[MACE-MPA-0 (machine-learned potential)] Sr₃GeN₃ (R3̄): isotropic shear modulus μ (Hill approximation) = 36.26 GPa, E_VRH = 90.27 GPa, elastic constant C11 = 115.2 GPa, elastic constant C12 = 37.84 GPa, elastic constant C13 = 31.31 GPa, elastic constant C33 = 101.2 GPa
[r2SCAN meta-GGA] Be₃ZnTe₄ (P4̄3m): isotropic shear modulus μ (Hill approximation) = 37.05 GPa, E_VRH = 91.57 GPa, elastic constant C11 = 93.31 GPa, elastic constant C12 = 39.98 GPa, elastic constant C44 = 46.18 GPa, νH = 0.236
[DFT (PBEsol)] Ac4O4BrCl3 (I4mm): isotropic shear modulus μ (Hill approximation) = 33.57 GPa, E_VRH = 86.85 GPa, frequency of the highest optical mode at Γ in the computed cell = 487.1 cm-1, ΔE_mix vs. P4/nmm AcOBr and P4/nmm AcOCl = 5.152 meV per atom, νH = 0.294, longitudinal sound velocity vl (polycrystalline) = 3.902 km s⁻¹
[DFT (PBEsol)] PbSn₃Te₄ (Cmmm) (remark: doubtful: differences from other cells or methods may come from unequal k-meshes, smearings or other settings): isotropic shear modulus μ (Hill approximation) = 29.11 GPa, E_VRH = 72.22 GPa
[DFT (PBEsol)] SrMg₂P₂O₈ (P3̄): isotropic shear modulus μ (Hill approximation) = 27.42 GPa, E_VRH = 73.72 GPa, elastic constant C11 = 120.4 GPa, elastic constant C12 = 58.47 GPa, elastic constant C13 = 59.28 GPa
[SevenNet-0 (machine-learned potential)] Ba₈Zn₃HgAs₂P₆ (P1): isotropic shear modulus μ (Hill approximation) = 13.42 GPa, E_VRH = 35.23 GPa, frequency of the highest optical mode at Γ in the computed cell = 266.2 cm-1, ΔE_mix vs. P1 Ba₄Hg₂AsP₃ and P1 Ba₄Zn₂AsP₃ = 0.833 meV per atom, νH = 0.313, longitudinal sound velocity vl (polycrystalline) = 3.220 km s⁻¹
[PET-OMat-S (machine-learned potential)] Tl₂CSe₃ (C2/c) (remark: doubtful: it relaxed to a cell whose proportions differ from the given one's by over 8%): isotropic shear modulus μ (Hill approximation) = 3.23 GPa, E_VRH = 8.16 GPa, frequency of the highest optical mode at Γ in the computed cell = 762.1 cm-1, νH = 0.262, longitudinal sound velocity vl (polycrystalline) = 1.312 km s⁻¹, vt (polycrystal) = 0.745 km s⁻¹
[PET-OMat-S (machine-learned potential)] NbMnIrAl (F-43m): isotropic shear modulus μ (Hill approximation) = 106.7 GPa, E_VRH = 276.4 GPa, elastic constant C11 = 372.4 GPa, elastic constant C12 = 152.2 GPa, elastic constant C44 = 104.4 GPa, νH = 0.296
[DFT (PBEsol)] Ba₂Bi₂S₅ (C2/m): isotropic shear modulus μ (Hill approximation) = 19.23 GPa, E_VRH = 51.36 GPa, νH = 0.336, longitudinal sound velocity vl (polycrystalline) = 3.807 km s⁻¹, vt (polycrystal) = 1.894 km s⁻¹
[PET-MAD-S 1.6 (machine-learned potential)] Y4InSe2S (I4/mmm): isotropic shear modulus μ (Hill approximation) = 34.41 GPa, E_VRH = 89.57 GPa, elastic constant C11 = 166.9 GPa, elastic constant C12 = 30.46 GPa, elastic constant C13 = 27.70 GPa, elastic constant C33 = 171.4 GPa
[MEAM (force field)] TiPd₈ (I4/mmm): isotropic shear modulus μ (Hill approximation) = 50.87 GPa, E_VRH = 140.1 GPa, elastic constant C11 = 268.6 GPa, elastic constant C12 = 127.2 GPa, elastic constant C13 = 171.2 GPa, elastic constant C33 = 226.7 GPa
[PET-OMat-S (machine-learned potential)] Rb2CaSn2Se4 (C2/m): isotropic shear modulus μ (Hill approximation) = 9.11 GPa, E_VRH = 23.70 GPa, νH = 0.301, longitudinal sound velocity vl (polycrystalline) = 2.751 km s⁻¹, vt (polycrystal) = 1.468 km s⁻¹, Debye temperature derived from elastic moduli = 151.7 K
[PET-OMat-S (machine-learned potential)] Mg4SiGe (P4/mmm): isotropic shear modulus μ (Hill approximation) = 43.02 GPa, E_VRH = 104.2 GPa, ΔE_mix vs. Fm3̄m Mg₂Ge and Fm3̄m Mg₂Si = -0.693 meV per atom, νH = 0.211, longitudinal sound velocity vl (polycrystalline) = 6.818 km s⁻¹, vt (polycrystal) = 4.128 km s⁻¹
[DFT (PBEsol)] HfPdGa₂ (Pnma): isotropic shear modulus μ (Hill approximation) = 73.03 GPa, E_VRH = 187.2 GPa, νH = 0.282, longitudinal sound velocity vl (polycrystalline) = 4.688 km s⁻¹, vt (polycrystal) = 2.584 km s⁻¹, Debye temperature derived from elastic moduli = 339.5 K
[PET-MAD-S 1.6 (machine-learned potential)] Sn₅CdTe₅Se (Cm): isotropic shear modulus μ (Hill approximation) = 10.92 GPa, E_VRH = 29.01 GPa, frequency of the highest optical mode at Γ in the computed cell = 140.4 cm-1, νH = 0.328, longitudinal sound velocity vl (polycrystalline) = 2.618 km s⁻¹, vt (polycrystal) = 1.325 km s⁻¹
[DFT (PBEsol)] K₄ThO₄ (C2/m): isotropic shear modulus μ (Hill approximation) = 17.16 GPa, E_VRH = 43.47 GPa, νH = 0.266, longitudinal sound velocity vl (polycrystalline) = 3.648 km s⁻¹, vt (polycrystal) = 2.059 km s⁻¹
[PET-OMat-S (machine-learned potential)] Y₄AgIn (P4/mmm): isotropic shear modulus μ (Hill approximation) = 25.27 GPa, E_VRH = 64.60 GPa, elastic constant C11 = 72.08 GPa, elastic constant C12 = 30.28 GPa, elastic constant C13 = 41.56 GPa, elastic constant C33 = 66.21 GPa
[DFT (PBEsol)] SnSi₃Ge₄C₈ (Fmm2): isotropic shear modulus μ (Hill approximation) = 150.8 GPa, E_VRH = 358.2 GPa, frequency of the highest optical mode at Γ in the computed cell = 819.6 cm-1, ΔE_mix vs. P4̄m2 SiGeC₂ and P4̄m2 SnGeC₂ = 10.76 meV per atom, νH = 0.188, empirical Vickers hardness estimate = 22.77 GPa
[EAM (force field)] FeNi₅Pt (Imm2): isotropic shear modulus μ (Hill approximation) = 66.74 GPa, E_VRH = 178.3 GPa, frequency of the highest optical mode at Γ in the computed cell = 301.9 cm-1, ΔE_mix vs. Immm FeNi₆ and Immm FePt₆ = -64.47 meV per atom, νH = 0.336, longitudinal sound velocity vl (polycrystalline) = 4.868 km s⁻¹
[SevenNet-0 (machine-learned potential)] Sr₂LiAg₃Al₂Se₈ (P2) (remark: doubtful: it relaxed to a cell whose proportions differ from the given one's by over 8%): isotropic shear modulus μ (Hill approximation) = 9.68 GPa, E_VRH = 26.29 GPa, frequency of the highest optical mode at Γ in the computed cell = 332.5 cm-1, ΔE_mix vs. I222 SrAg₂AlSe₄ and I222 SrLi₂AlSe₄ = -1.362 meV per atom, νH = 0.357, longitudinal sound velocity vl (polycrystalline) = 3.028 km s⁻¹
[PET-OMAD-S (machine-learned potential)] Hf₃Zr₃GaBi₂ (P6̄2m): isotropic shear modulus μ (Hill approximation) = 49.82 GPa, E_VRH = 128.8 GPa, elastic constant C11 = 171.3 GPa, elastic constant C12 = 76.09 GPa, elastic constant C13 = 77.19 GPa, elastic constant C33 = 136.0 GPa
[PET-OMat-S+D3(BJ) (machine-learned potential)] In₅Ga₃Se₅S₃ (P3m1): isotropic shear modulus μ (Hill approximation) = 15.60 GPa, E_VRH = 39.69 GPa, elastic constant C11 = 72.91 GPa, elastic constant C12 = 22.22 GPa, elastic constant C13 = 10.93 GPa, elastic constant C33 = 41.38 GPa
[PET-OMAD-S (machine-learned potential)] Sr₂CaMgCu₄P₄ (C2/m): isotropic shear modulus μ (Hill approximation) = 45.59 GPa, E_VRH = 113.6 GPa, frequency of the highest optical mode at Γ in the computed cell = 334.5 cm-1, ΔE_mix vs. P3̄m1 SrCaCu₂P₂ and P3̄m1 SrMgCu₂P₂ = 13.82 meV per atom, νH = 0.246, longitudinal sound velocity vl (polycrystalline) = 5.365 km s⁻¹
[DFT (PBEsol)] RbNa2SbO4 (I-42m): isotropic shear modulus μ (Hill approximation) = 18.60 GPa, E_VRH = 48.08 GPa, elastic constant C11 = 88.42 GPa, elastic constant C12 = 27.50 GPa, elastic constant C13 = 26.55 GPa